Computed values

| Formula | System | Method | Remark | Result |
|---|---|---|---|---|
| amorphous In-Ga-Zn-O (In:Ga:Zn = 1:2:1) | O atom (bonded to 2 In, 1 Ga and 1 Zn; 2.93 Å from the defect) at an O vacancy holding one H (charge +1; as H on metal; the missing O was bonded to 1 Ga and 3 Zn; nearest metals Zn at 1.7 Å, Zn at 1.9 Å, Zn at 2.1 Å, Ga at 2.7 Å and In at 3.5 Å) | HSE06 on r2SCAN geometries | such values missed their lab check; a learned potential made the glass | quadrupole coupling C_Q of ¹⁷O -2.34 MHz |
| amorphous InGaZnO4 (cooled at 270 K/ps) | O atom (bonded to 2 In and 2 Zn; 2.57 Å from the defect) at interstitial H (charge -1; as H on metal; nearest metals Zn at 1.7 Å, In at 1.8 Å, Ga at 2.5 Å, Zn at 3.3 Å and Zn at 3.3 Å) | HSE06 on r2SCAN geometries | such values missed their lab check; a learned potential made the glass; usually not the lowest form at this charge | quadrupole coupling C_Q of ¹⁷O -1.32 MHz |
| amorphous In-Ga-Zn oxide (In:Ga:Zn = 3:1:1) | O atom (bonded to 3 In and 1 Zn; 2.77 Å from the defect) at an O vacancy holding one H (charge -1; as H on metal; the missing O was bonded to 3 In; nearest metals In at 1.8 Å, In at 2.0 Å, In at 2.5 Å, Zn at 2.6 Å and In at 3.6 Å) | LAK on r2SCAN geometries | such values missed their lab check; a learned potential made the glass; metals trap two of the electrons, and in HSE06 such forms are almost never as stable as charge +1 | quadrupole coupling C_Q of ¹⁷O 2.23 MHz |
| amorphous In-Ga-Zn-O (In:Ga:Zn = 3:1:2) | O atom (bonded to 2 In and 1 Ga at 1.82 to 2.16 Å), non-defective cell, melt-quench realization 1 | r2SCAN with semicore states | such values missed their lab check; a learned potential made the glass | quadrupole coupling C_Q of ¹⁷O 4.33 MHz |
| a-GaZnO (Ga:Zn = 1:5) | O atom (bonded to 4 Zn at 1.98 to 2.08 Å), non-defective cell, melt-quench realization 2 | HSE06 on r2SCAN geometries | such values missed their lab check; a learned potential made the glass | quadrupole coupling C_Q of ¹⁷O -2.94 MHz |
| amorphous In-Ga-Zn-O (In:Ga:Zn = 4:2:3) | O atom (bonded to 2 In and 2 Zn; 2.57 Å from the defect) at an O vacancy holding one H (charge +1; as H on metal; the missing O was bonded to 2 In and 2 Zn; nearest metals Zn at 1.8 Å, Zn at 1.9 Å, In at 2.0 Å, In at 2.6 Å and In at 3.7 Å) | r²SCAN | such values missed their lab check; a learned potential made the glass | quadrupole coupling C_Q of ¹⁷O 2.05 MHz; field-gradient asymmetry η 0.79 |
| amorphous In-Ga-Zn-O (In:Ga:Zn = 1:1:2) | O atom (bonded to 3 Zn; to 4 Zn without the defect; 3.51 Å from the defect) at an O vacancy holding two H (charge 0; as two H on metals; the missing O was bonded to 3 In and 1 Zn; nearest metals In at 2.1 Å, Zn at 2.3 Å, In at 2.5 Å, In at 2.6 Å and Zn at 3.4 Å) | r²SCAN | such values missed their lab check; a learned potential made the glass; includes a lasting rearrangement of the glass | quadrupole coupling C_Q of ¹⁷O 3.62 MHz; field-gradient asymmetry η 0.39 |
| a-InZnO (In:Zn = 1:5) | O atom (bonded to 1 In and 3 Zn; 3.31 Å from the defect) at an O vacancy holding one H (charge +1; as H on metal; the missing O was bonded to 1 In and 4 Zn; nearest metals Zn at 1.8 Å, Zn at 2.2 Å, In at 2.2 Å, Zn at 2.6 Å and Zn at 2.7 Å) | r²SCAN | such values missed their lab check; a learned potential made the glass; the sign means little, as η is near 1 | quadrupole coupling C_Q of ¹⁷O -1.84 MHz; field-gradient asymmetry η 0.92 |